Simulation summary

Cu₄CdZnGe₂O₈ [No. 3] by r²SCAN -> magnetization M 0.0 μ_B/atom
CsNdIr₄Si₄ [No. 123] by r²SCAN (remark: 4f moments left out) -> magnetization M 0.0 μ_B/atom
NaCl-type thorium mononitride by r2SCAN+rVV10 -> magnetization M 0.0 μ_B/atom
magnesium dimolybdate (MgMo₂O₇) [No. 205] by r²SCAN -> magnetization M 0.0 μ_B/atom
Bi₂MgCd₂Br₁₂ [No. 162] by r²SCAN -> magnetization M 0.0 μ_B/atom
luzonite-type In₀.₂₅Ga₀.₇₅As by r²SCAN -> magnetization M 0.0 μ_B/atom
W₁₆Mo₁₅Os [No. 71] by r²SCAN -> magnetization M 0.0 μ_B/atom
Sr₈Ti₇SiO₂₄ [No. 83] by r²SCAN -> magnetization M 0.0 μ_B/atom